First-principles data

According to r2SCAN meta-GGA, a (110)-oriented surface of Ba5Ti4MoO15 (Cmmm, orthorhombic) (outermost layer TiO2, subsurface BaO, TiO2, BaO, TiO2, BaO and MoO2) has a work function of 3.3 eV.
According to r2SCAN meta-GGA, a (011)-oriented surface of La4PdAu3 (Pmm2, orthorhombic) (outermost layer half a layer of Au, subsurface La) has a work function of 2.8 eV.
According to r2SCAN meta-GGA, a (101)-oriented surface of Cu2GeSeS2 (Imm2, orthorhombic) (outermost layer 2 Cu, subsurface Ge) has a work function of 4.7 eV.
At the r2SCAN meta-GGA level, a (101)-oriented surface of DyCr4Al8 (I4/mmm, tetragonal) (outermost layer DyCr2Al2, subsurface Al) shows a work function of 3.9 eV.
According to r2SCAN+rVV10, a (001)-oriented surface of LiBa2N (P42/nmc, tetragonal) (outermost layer BaN, subsurface Ba) has a work function of 2.5 eV.
According to r2SCAN meta-GGA, a (001)-oriented surface of Ca5In2N4 (Cmce, orthorhombic) (outermost layer In, subsurface Ca) has a work function of 3.9 eV.
According to r2SCAN meta-GGA, a (110)-oriented surface of Ca2Pt2ZnAl (Ibam, orthorhombic) (outermost layer half a layer of Pt, subsurface Pt and Ca) has a work function of 3.7 eV.
At the r2SCAN meta-GGA level, a (110)-oriented surface of perovskite-type SmRh3B (outermost layer SmRhB, subsurface 2 Rh) shows a work function of 3.2 eV.